1. (001) La₅Ga₂ surface in No. 15, 13.0 Å film: mBEEF work function φ 3.12 eV
2. Zr₄N, (110)-oriented slab, about 11 Å thick: HSE06 hybrid DFT work function φ 2.99 eV
3. LaZrPd₂, (110)-oriented slab, about 7 Å thick (on the ordered crystal's own axes), with Sc for the outermost La: r2SCAN meta-GGA work function φ 3.66 eV
4. Au3Sn2Sb, (110) film, about 13 Å thick (on the ordered crystal's own axes), with Ge for the outermost Sn: DFT (PBEsol) work function φ 4.68 eV
5. AuIn, (001)-oriented slab, about 13 Å thick, with Ag for the outermost In: DFT (PBEsol) work function φ 4.56 eV
6. (100) Ir₃Rh surface in No. 139, 7.6 Å film: HISS work function φ 5.83 eV
7. (0001) Sr₄Pt₂Au surface in No. 166, 8.5 Å film: SCAN+rVV10 work function φ 2.63 eV
8. LaZn2As2, (10-11) film, about 10 Å thick (on the ordered crystal's own axes): HSE06 hybrid DFT work function φ 3.25 eV